* AlZnCuTi [Pmmm, #47]: MS-B86bl density of states within about 0.2 eV of the Fermi level 0.661 states/eV per atom, mean Fermi velocity 3.800 10⁵ m/s
* NiCu5 [P4/mmm, #123]: DFT-HSE06 density of states within about 0.2 eV of the Fermi level 0.299 states/eV per atom
* ZnAg2Sc3 [P4/mmm, #123], same cell size and shape as Sc3Ni2Zn: vdW-DF-cx density of states within about 0.2 eV of the Fermi level 0.799 states/eV per atom
* SnAuBa [P-6m2, #187]: DFT-r2SCAN density of states within about 0.2 eV of the Fermi level 0.621 states/eV per atom, mean Fermi velocity 4.695 10⁵ m/s, Drude plasma energy (mean over directions) 3.775 eV, Drude plasma energy (in the basal plane) 3.689 eV, Drude plasma energy (along c) 3.940 eV, resistivity times mean free path, ρλ (mean over directions) 20.23 10⁻¹⁶ Ω m²
* Pt2PdTe3Se3 [R3, #146]: DFT-HSE06 density of states within about 0.2 eV of the Fermi level 0.276 states/eV per atom
* AgNi3Co2 [P4/mmm, #123], +1.5% (001) biaxial strain, out-of-plane dimension fixed: DFT (LDA) density of states within about 0.2 eV of the Fermi level 1.121 states/eV per atom, spin polarisation near the Fermi level -73.02 %, largest spin moment on one atom 1.821 μB
* TiCo2Ga [Fm-3m], +1.5% biaxial strain in the (001) plane: DFT (LDA) density of states within about 0.2 eV of the Fermi level 0.841 states/eV per atom, mean Fermi velocity 2.309 10⁵ m/s, spin polarisation near the Fermi level 7.38 %, largest spin moment on one atom 0.226 μB, energy relative to the unstrained cell 2.056 meV/atom, mean in-plane stress, positive in tension 2.187 GPa
* Al2Ru2LaB [P4/mmm, #123]: DFT-HSE06 density of states within about 0.2 eV of the Fermi level 0.281 states/eV per atom
* Ta3Sn [Pm-3n], -1.5% uniaxial strain along [111], other dimensions held: DFT-r2SCAN density of states within about 0.2 eV of the Fermi level 1.092 states/eV per atom, energy relative to the unstrained cell 2.514 meV/atom, uniaxial stress, positive in tension -2.815 GPa
* Ta2Ti3C2N3 [P-6m2]: DFT-r2SCAN density of states within about 0.2 eV of the Fermi level 0.423 states/eV per atom, spin polarisation near the Fermi level 12.76 %, largest spin moment on one atom 0.600 μB
* GeNi3Si2 [P4mm, #99], same cell size and shape as PtNi3Si2: DFT (LDA) density of states within about 0.2 eV of the Fermi level 0.439 states/eV per atom
* AlAuNb [P63/mmc, #194]: DFT-HSE06 density of states within about 0.2 eV of the Fermi level 0.434 states/eV per atom